Simulation summary

With DFT-PBE, we obtain for VTa₃S₁₀ [P4mm, #99] a magnetic moment of 0.07 Bohr magnetons per atom.

With MACE-MPA-0 (machine-learned potential), we obtain for MnCdTe₂ [Cm, #8] (ε_[010] = +2.4%, uniaxial) a cell volume per atom of 35.1 Å^3/atom.